{"compound": "rock-salt HfN", "space_group": "Fm-3m", "system": "(001) surface, 13.5 Å film", "method": "LDA", "E_surf [J m-2]": 1.87}
{"compound": "orthorhombic PbSnO₃(110)", "space_group": "Cmcm", "system": "thickness t = 9.3 Å", "method": "r2SCAN", "E_surf [J m-2]": 0.90}
{"compound": "orthorhombic Ti₂HfCN₂(010)", "space_group": "Imm2", "system": "thickness t = 6.5 Å", "method": "PBEsol", "E_surf [J m-2]": 1.67}
{"compound": "rhombohedral Li₄AuCuSb₂(112̄0)", "space_group": "R3m", "system": "thickness t = 9.0 Å", "method": "PBEsol", "E_surf [J m-2]": 0.54}
{"compound": "orthorhombic TaPtAl₂(010)", "space_group": "Pmc2₁", "system": "thickness t = 11.3 Å", "method": "r2SCAN", "remark": "doubtful: it includes the strain energy of another functional's geometry", "E_surf [J m-2]": 2.39}
{"compound": "rhombohedral Mg₂SSe(112̄0)", "space_group": "R3̄m", "system": "thickness t = 5.6 Å", "method": "PBEsol", "E_surf [J m-2]": 1.03}
{"compound": "orthorhombic CdHgS₂(100)", "space_group": "Pca2₁", "system": "thickness t = 10.8 Å", "method": "LDA", "remark": "doubtful: it includes the strain energy of another functional's geometry", "E_surf [J m-2]": 0.47}
{"compound": "rhombohedral MgZnO₂(101̄0)", "space_group": "R3̄m", "system": "thickness t = 4.4 Å", "method": "PBE+D3", "remark": "doubtful: it includes the strain energy of another functional's geometry", "E_surf [J m-2]": 2.17}
{"compound": "orthorhombic ZrTiGe₂(010)", "space_group": "Amm2", "system": "thickness t = 3.9 Å", "method": "PBEsol", "remark": "doubtful: it includes the strain energy of another functional's geometry", "E_surf [J m-2]": 1.90}
{"compound": "monoclinic MgZn₃O₄(010)", "space_group": "Cm", "system": "thickness t = 8.1 Å", "method": "PBE+D3(BJ)", "remark": "doubtful: it includes the strain energy of another functional's geometry", "E_surf [J m-2]": 1.39}
{"compound": "hexagonal AgAl(112̄0)", "space_group": "P6̄m2", "system": "thickness t = 10.4 Å", "method": "PET-OMat-S (machine-learned potential)", "E_surf [J m-2]": 0.85}
{"compound": "L10 NiPt(101)", "space_group": "P4/mmm", "system": "thickness t = 8.7 Å", "method": "PBE", "E_surf [J m-2]": 1.66}
{"compound": "trigonal ScInN₂(112̄0)", "space_group": "P3m1", "system": "thickness t = 3.5 Å", "method": "PBE", "remark": "doubtful: it includes the strain energy of another functional's geometry", "E_surf [J m-2]": 1.31}
{"compound": "rhombohedral Ga₂PSb(112̄0)", "space_group": "R3̄m", "system": "thickness t = 5.6 Å", "method": "PET-OMat-S (machine-learned potential)", "E_surf [J m-2]": 0.46}
{"compound": "monoclinic WMoGe₂Si₂(100)", "space_group": "C2/m", "system": "thickness t = 16.0 Å", "method": "PBEsol", "E_surf [J m-2]": 2.19}
{"compound": "orthorhombic PtPdGeSi(010)", "space_group": "Pmc2₁", "system": "thickness t = 6.2 Å", "method": "PBE", "E_surf [J m-2]": 1.60}